DFT results

Ga2O3 in the amorphous state, Ga atom (neighbours O at 1.86, 1.88, 2.05 and 2.15 Å; H at 1.64 Å; nearest metal Ga at 3.07 Å; 1.64 Å from the defect) at an O vacancy holding one H (charge +1; as H on metal; the missing O was bonded to 3 Ga; nearest metals Ga at 1.8 Å, Ga at 1.8 Å, Ga at 2.6 Å, Ga at 3.1 Å and Ga at 3.4 Å) | r²SCAN ΔSCF (remark: not checked against measurements; a learned potential made the glass; without the cell's charged background, about 0.2 eV higher per unit of positive charge) | Ga 2p BE shift vs. mean Ga BE of the defect-free film: 0.62 eV
amorphous InGaZnO4 of low density (4.75 g/cm³), Ga atom (neighbours O at 1.80, 1.80, 1.86 and 1.97 Å; nearest metal Zn at 2.96 Å; 2.42 Å from the defect) at interstitial H (charge +1; as a hydroxyl; nearest metals Ga at 2.4 Å, In at 2.6 Å, Zn at 2.8 Å, Ga at 3.2 Å and Zn at 3.3 Å) | r²SCAN ΔSCF (remark: not checked against measurements; a learned potential made the glass; without the cell's charged background, about 0.2 eV higher per unit of positive charge) | Ga 2p BE shift vs. mean Ga BE of the defect-free film: 0.34 eV